First-principles data

Crystal; Symmetry; System; Method; Remark; Result
rhombohedral Sb; R-3m; dilute Cr solute; r2SCAN+rVV10; it replaces Sb; "enthalpy of solution from the pure element 0.98 eV; solution energy at the solubility limit 1.27 eV; volume difference relative to the pure host -18.7 Å³ per solute atom; solute magnetic moment 3.7 μB"
ScGe2; Cmcm; dilute Ga solute; DFT (r2SCAN); "it replaces Ge; with a chemical potential of 0.0 eV for the replaced atom"; enthalpy of solution from the pure element 0.02 eV
Zr5Sb3S; P63/mcm; dilute Mn solute; DFT (r2SCAN); "it replaces Zr; with a chemical potential of -0.96 eV for the replaced atom"; enthalpy of solution from the pure element 0.55 eV
epsilon-Mn4N; -; dilute-limit In incorporation; DFT (r2SCAN); "it replaces Mn; with a chemical potential of -0.04 eV for the replaced atom"; enthalpy of solution from the pure element 0.03 eV
Nb5Ge3; I4/mcm; dilute As solute; DFT (r2SCAN); "it replaces Ge; with a chemical potential of -1.01 eV for the replaced atom"; enthalpy of solution from the pure element -1.32 eV
Hf3Al3N; No. 227; dilute oxygen at the nitrogen position; DFT (r2SCAN); with a chemical potential of -3.4 eV for the replaced atom; enthalpy of solution from the pure element -5.01 eV
δ-TaN; Fm-3m; dilute Y solute on Ta's site; DFT (r2SCAN); with a chemical potential of -0.6 eV for the replaced atom; enthalpy of solution from the pure element -3.18 eV
Cu7Ag; No. 225; dilute-limit V incorporation; DFT (r2SCAN); "it replaces Ag; with a chemical potential of 0.0 eV for the replaced atom"; enthalpy of solution from the pure element 0.17 eV